We ran LAK on r2SCAN geometries on an In atom (neighbours O at 2.00, 2.06, 2.08 and 2.09 Å; nearest metal Zn at 3.03 Å; 2.82 Å from the defect) at an O vacancy with one H 3.5 Å away (charge 0; as H on metal; the missing O was bonded to 3 In; the metals nearest to the vacant site are In at 2.0 Å, In at 2.3 Å, In at 2.5 Å, In at 2.8 Å and Zn at 3.4 Å) in non-crystalline In–Ga–Zn oxide with [In]:[Ga]:[Zn] = 5:1:6 (remark: not checked against measurements; a learned potential made the glass; it may ionize in a larger cell; the isotropic part lacks core polarization; this form is never the stable one in HSE06) and found that its a_iso(¹¹⁵In) is 25.0 MHz, its smallest-magnitude principal value of the ¹¹⁵In hyperfine tensor is 21.2 MHz, its intermediate-magnitude principal value of the ¹¹⁵In hyperfine tensor is 22.5 MHz and its largest-magnitude eigenvalue of the In-115 hyperfine matrix is 31.4 MHz.

When the metal with the most spin at an O vacancy holding one H (charge 0; with one electron trapped on metals) in non-crystalline In–Ga–Zn oxide with [In]:[Ga]:[Zn] = 4:1:1 is calculated with HSE06 on r2SCAN geometries (remark: not checked against measurements; a learned potential made the glass; this method's Ga and In couplings were 30 to 70% too small in two measured radicals; the isotropic part lacks core polarization; such forms are almost never the stable ones; most sites may ionize in a larger cell; some sites aren't minima in HSE06), the A_iso for ¹¹⁵In (mean, 5 In sites) is 3039 MHz, the minimum ¹¹⁵In a_iso across the 5 sites where that metal is indium is 1728 MHz, the maximum isotropic ¹¹⁵In hyperfine coupling constant among 5 sites where that atom is In is 4863 MHz and the ¹¹⁵In isotropic hyperfine constant a_iso, 1σ over 5 sites where that metal is In is 1316 MHz.

When an In atom (neighbours O at 2.09, 2.11, 2.11, 2.15 and 2.31 Å; nearest metal Ga at 3.09 Å; 4.06 Å from the defect) at an O vacancy holding one H (charge 0; as H on metal; the missing O was bonded to 2 In and 2 Ga; nearest metals Ga at 1.7 Å, Ga at 2.3 Å, In at 2.4 Å, In at 2.6 Å and Ga at 3.6 Å) in amorphous In-Ga oxide (In:Ga = 1:2) is calculated with LAK on r2SCAN geometries (remark: not checked against measurements; a learned potential made the glass; it may ionize in a larger cell; the isotropic part lacks core polarization; this form is never the stable one in HSE06), the a_iso(¹¹⁵In) is 94.0 MHz, the smallest-magnitude principal value of the ¹¹⁵In hyperfine tensor is 92.0 MHz, the intermediate-magnitude principal value of the ¹¹⁵In hyperfine tensor is 92.0 MHz and the largest-magnitude eigenvalue of the In-115 hyperfine matrix is 99.0 MHz.

We ran r²SCAN on an In atom (neighbours O at 2.13, 2.14, 2.14, 2.15, 2.21 and 2.45 Å; nearest metal Zn at 3.02 Å; 3.59 Å from the defect) at an O vacancy (charge +1; the missing O was bonded to 3 Ga; nearest metals Ga at 1.8 Å, Ga at 1.9 Å, Ga at 2.2 Å, Zn at 2.8 Å and Ga at 3.5 Å) in amorphous In-Ga-Zn oxide (In:Ga:Zn = 1:2:1) (remark: not checked against measurements; a learned potential made the glass; this method's Ga and In couplings were 30 to 70% too small in two measured radicals; the isotropic part lacks core polarization; this form is never the stable one in HSE06) and found that its a_iso(¹¹⁵In) is 59.8 MHz, its smallest-magnitude principal value of the ¹¹⁵In hyperfine tensor is 56.9 MHz, its intermediate-magnitude principal value of the ¹¹⁵In hyperfine tensor is 57.4 MHz and its largest-magnitude eigenvalue of the In-115 hyperfine matrix is 65.1 MHz.